Calculated properties

compound  symmetry  functional  remark  result  lab value
chalcopyrite manganese germanium phosphide  -  DFT-HSE06  -  calculated smallest direct band-gap energy Eg,dir 2.32 eV  -
monoclinic AgTaSiO₅  Cc  DFT-r2SCAN  -  calculated smallest direct band-gap energy Eg,dir 3.02 eV  -
triclinic Rb₅(NO₂)(OH)₄  P1  HSE06+D3  -  calculated smallest direct band-gap energy Eg,dir 4.22 eV; crystal density 3.40 g/cm^3; energy relative to the most stable decomposition products 18 meV per atom  -
BiCu2SbSe4  Pmn21  DFT-r2SCAN  -  calculated smallest direct band-gap energy Eg,dir 0.47 eV  -
CeThPoO6  Cm  DFT-HSE06  -  calculated smallest direct band-gap energy Eg,dir 2.97 eV  -
orthorhombic cesium tribromogermanate (CsGeBr₃)  Cmcm  r²SCAN+rVV10  -  calculated smallest direct band-gap energy Eg,dir 0.79 eV  -
orthorhombic silicon nitride imide (Si₂N₃H)  Cmc2₁  DFT-r2SCAN  -  calculated smallest direct band-gap energy Eg,dir 5.83 eV  -
monoclinic RbNa₂B₃O₆  Cc  DFT-HSE06  -  calculated smallest direct band-gap energy Eg,dir 5.73 eV; crystal density 2.67 g/cm^3  -
rhombohedral K₂Al₂As₂O₇  R-3m  DFT-HSE06  -  calculated smallest direct band-gap energy Eg,dir 5.84 eV  -
tetragonal K₂ReNCl₄  P4mm  DFT-HSE06  -  calculated smallest direct band-gap energy Eg,dir 2.22 eV  -
hexagonal Hg₃AsS₄Cl  P6₃mc  DFT-HSE06  -  calculated smallest direct band-gap energy Eg,dir 2.72 eV  -
tetragonal Be₁₀P₂Se₇  P4₂/nmc  DFT-HSE06  -  calculated smallest direct band-gap energy Eg,dir 1.72 eV  -
orthorhombic Ba(IO₃)(NO₃)  Pmn2₁  DFT-HSE06  -  calculated smallest direct band-gap energy Eg,dir 4.81 eV  -
marcasite-type ruthenium ditelluride  Pnnm  DFT-HSE06  -  calculated smallest direct band-gap energy Eg,dir 1.71 eV  -
orthorhombic perovskite praseodymium indate  -  DFT-HSE06  4f levels left out  calculated smallest direct band-gap energy Eg,dir 4.21 eV  -
tetragonal lanthanum oxide chloride  P4/nmm  r²SCAN+rVV10  -  calculated smallest direct band-gap energy Eg,dir 4.48 eV  -
tetragonal CsNa₂NbSe₄  I-42m  DFT-HSE06  -  calculated smallest direct band-gap energy Eg,dir 2.53 eV  -
Li8ZrO6  R-3  DFT-HSE06  -  calculated smallest direct band-gap energy Eg,dir 6.96 eV; crystal density 3.05 g/cm^3; energy relative to the most stable decomposition products 1 meV per atom  density 2.99 g/cm³
double perovskite Ba2ScNbO6  Fm-3m  DFT-HSE06  -  calculated smallest direct band-gap energy Eg,dir 4.23 eV  -
monoclinic ZrSn₆F₁₆  C2/c  DFT-HSE06  -  calculated smallest direct band-gap energy Eg,dir 5.00 eV  -
orthorhombic LiGaTeCl₂  Pmn2₁  DFT-HSE06  -  calculated smallest direct band-gap energy Eg,dir 3.42 eV  -
ilmenite-type MgSnO3  R-3  DFT-HSE06  -  calculated smallest direct band-gap energy Eg,dir 4.73 eV  -
tetragonal chromium selenide bromide (CrSeBr)  I4₁md  DFT-HSE06  -  calculated smallest direct band-gap energy Eg,dir 2.16 eV  -
monoclinic ZrTi₂S₆  C2/m  DFT-HSE06  -  calculated smallest direct band-gap energy Eg,dir 1.08 eV  -